GaAsSb (Sb fraction 0.6875)/InAlAs (In fraction 0.5) heterojunction, pseudomorphic on In0.25Ga0.75As(001)
functional: HSE06 with spin–orbit coupling
conduction-band edge of the second layer above that of the first layer: -0.174 eV
valence-band edge of the first layer above that of the second layer: 0.940 eV
calculated bandgap of the first layer: 0.727 eV
calculated bandgap of the second layer: 1.49 eV

P4/nmm SrHCl(001) on Pm-3m BaSnO3(110), fit 3
functional: r2SCAN+rVV10 with HSE06 band edges
valence-band edge of the film above that of the substrate: 1.57 eV
conduction-band edge of the film above that of the substrate: 4.03 eV

In0.5Ga0.5As0.9375P0.0625/In0.0625Al0.9375As on InP(001)
functional: HSE06 with spin–orbit coupling
conduction-band edge of the second layer above that of the first layer: 0.629 eV
valence-band edge of the first layer above that of the second layer: 0.333 eV
calculated bandgap of the first layer: 0.698 eV
calculated bandgap of the second layer: 1.66 eV

Ti2C(100) [Fd-3m]/KCl(100) [Fm-3m] junction
functional: r2SCAN+rVV10
remark: this method failed a lab check: work of separation
work of interfacial separation: 0.472 J m-2

CuSe2(001) [Pnnm]/GaN(10-10) [P6_3mc] junction, lattice match 2
functional: r2SCAN+rVV10
remark: this method failed a lab check: work of separation
work of interfacial separation: 1.38 J m-2

AcH2(111) [Fm-3m]/LiCl(100) [Fm-3m] junction
functional: r2SCAN+rVV10
minimum distance across the interface d_min: 2.03 Å
dipole-induced potential shift at the interface: 0.0368 eV

Fm-3m CaF2(110) on Fd-3m La2Hf2O7(110)
functional: r2SCAN+rVV10
work of interfacial separation: 1.10 J m-2
minimum distance across the interface d_min: 2.25 Å
dipole-induced potential shift at the interface: -0.263 eV

RuO2(110) [P4_2/mnm]/ZrAl3(001) [I4/mmm] junction
functional: r2SCAN+rVV10
work of interfacial separation: 3.66 J m-2
minimum distance across the interface d_min: 1.77 Å
contact potential difference (CPD): 1.24 eV

GaAs(100) [F-43m] covered by ZrTe3(001) [P2_1/m], lattice match 2
functional: r2SCAN+rVV10 with HSE06 band edges
remark: this method failed a lab check: a barrier's change between two metals on one substrate
Schottky barrier Φ_n: 1.36 eV
Schottky barrier Φ_p: -0.0557 eV

GeF2(100) [P2_12_12_1]/MgV2O6(001) [C2/m] junction
functional: r2SCAN+rVV10
work of interfacial separation: 0.443 J m-2
minimum distance across the interface d_min: 1.79 Å
dipole-induced potential shift at the interface: 0.338 eV

La2Hf2O7(110) [Fd-3m]/GaN(110) [F-43m] junction
functional: r2SCAN+rVV10
work of interfacial separation: 1.03 J m-2
minimum distance across the interface d_min: 1.89 Å
dipole-induced potential shift at the interface: -1.10 eV

film of Al(111) on orthorhombic perovskite-structured YAlO3(001)
functional: r2SCAN+rVV10
remark: this method failed a lab check: a work of adhesion's change between two substrates
work of separation (WoS): 1.29 J m-2
work of adhesion (capped at twice the metal surface energy): 1.29 J m-2
angle of contact: 75.3 °